Within r2SCAN+rVV10, Sr₃SbBr₃ (I4₁32, no. 214) is found to have an E_form of -2.01 eV atom⁻¹.

Within vdW-DF-cx, BaCuGe (P213) is found to have an E_form of -0.43 eV atom⁻¹.

Within r2SCAN, FeB₃ (iron boride) (P6̄m2, no. 187) is found to have an E_form of -0.07 eV atom⁻¹.

the Sr-Ir compound SrIr₂ (P6₃/mmc, no. 194) was studied in r2SCAN, where its E_form equals -0.32 eV atom⁻¹.